Computed values

With constrained RPA (on PBEsol's bands without spin), we obtain for monoclinic Ca$_{2}$FeSbO$_{6}$ in P2$_{1}$/c, No. 14 a cRPA Hubbard U for the frontier d bands of 3.3 eV, an intra-atomic exchange parameter J$_{cRPA}$ for the frontier d states of 0.43 eV, a U/W for the frontier d manifold in the constrained random-phase approximation of 1.57 and an interionic electron-transfer cost normalised to the hopping-induced spread of the orbitals of 4.27. Calculations on rhombohedral Li$_{4}$ZnFe$_{3}$O$_{8}$ in R-3m, No. 166 with constrained RPA (on PBEsol's bands without spin) yield a cRPA Hubbard U for the frontier d bands of 3.5 eV, an intra-atomic exchange parameter J$_{cRPA}$ for the frontier d states of 0.45 eV and a U/W for the frontier d manifold in the constrained random-phase approximation of 1.11. With constrained RPA (on PBEsol's bands without spin), we obtain for tetragonal KTiF$_{4}$ in P4/mmm, No. 123 a cRPA Hubbard U for the frontier d bands of 7.1 eV, an intra-atomic exchange parameter J$_{cRPA}$ for the frontier d states of 0.48 eV, a U/W for the frontier d manifold in the constrained random-phase approximation of 4.22 and an interionic electron-transfer cost normalised to the hopping-induced spread of the orbitals of 4.28. Calculations on tetragonal RbCu$_{2}$F$_{6}$ in I4$_{1}$/amd, No. 141 (bands: r2scan) with constrained RPA (on r2SCAN's bands without spin) yield a cRPA Hubbard U for the frontier d bands of 5.0 eV, an intra-atomic exchange parameter J$_{cRPA}$ for the frontier d states of 0.53 eV and a U/W for the frontier d manifold in the constrained random-phase approximation of 2.95. Calculations on trigonal VBrCl in P3m1, No. 156 with constrained RPA (on PBEsol's bands without spin) yield a cRPA Hubbard U for the frontier d bands of 3.2 eV, an intra-atomic exchange parameter J$_{cRPA}$ for the frontier d states of 0.40 eV, a U/W for the frontier d manifold in the constrained random-phase approximation of 2.54 and an interionic electron-transfer cost normalised to the hopping-induced spread of the orbitals of 2.74. With constrained RPA (on PBEsol's bands without spin), we obtain for tetragonal VMoO$_{5}$ in P4/n, No. 85 a cRPA Hubbard U for the frontier d bands of 1.3 eV, a U/W for the frontier d manifold in the constrained random-phase approximation of 1.71 and an interionic electron-transfer cost normalised to the hopping-induced spread of the orbitals of 1.59. With constrained RPA (on PBEsol's bands without spin), we obtain for orthorhombic K$_{2}$CuF$_{4}$ in Cmce, No. 64 a cRPA Hubbard U for the frontier d bands of 2.7 eV, a U/W for the frontier d manifold in the constrained random-phase approximation of 5.05 and an interionic electron-transfer cost normalised to the hopping-induced spread of the orbitals of 5.44. With constrained RPA (on r2SCAN's bands without spin), we obtain for orthorhombic VBr$_{2}$Cl in Fddd, No. 70 (bands: r2scan) a cRPA Hubbard U for the frontier d bands of 3.5 eV, an intra-atomic exchange parameter J$_{cRPA}$ for the frontier d states of 0.42 eV, a U/W for the frontier d manifold in the constrained random-phase approximation of 4.78 and an interionic electron-transfer cost normalised to the hopping-induced spread of the orbitals of 3.02. With constrained RPA (on r2SCAN's bands without spin), we obtain for monoclinic SrCrTeO$_{6}$ in C2, No. 5 (bands: r2scan) a cRPA Hubbard U for the frontier d bands of 3.8 eV, an intra-atomic exchange parameter J$_{cRPA}$ for the frontier d states of 0.41 eV, a U/W for the frontier d manifold in the constrained random-phase approximation of 3.97 and an interionic electron-transfer cost normalised to the hopping-induced spread of the orbitals of 6.48. Calculations on tetragonal CsVOF$_{3}$ in P4bm, No. 100 with constrained RPA (on PBEsol's bands without spin) yield a cRPA Hubbard U for the frontier d bands of 3.9 eV, a U/W for the frontier d manifold in the constrained random-phase approximation of 4.66 and an interionic electron-transfer cost normalised to the hopping-induced spread of the orbitals of 4.34. With constrained RPA (on PBEsol's bands without spin), we obtain for tetragonal Cu$_{2}$SiO$_{4}$ in I4$_{1}$/amd, No. 141 a cRPA Hubbard U for the frontier d bands of 3.1 eV, a U/W for the frontier d manifold in the constrained random-phase approximation of 2.38 and an interionic electron-transfer cost normalised to the hopping-induced spread of the orbitals of 3.05. Calculations on CaMn(CO3)2 in R-3 with constrained RPA (on PBEsol's bands without spin) yield a cRPA Hubbard U for the frontier d bands of 5.0 eV, an intra-atomic exchange parameter J$_{cRPA}$ for the frontier d states of 0.52 eV, a U/W for the frontier d manifold in the constrained random-phase approximation of 3.96 and an interionic electron-transfer cost normalised to the hopping-induced spread of the orbitals of 16.82.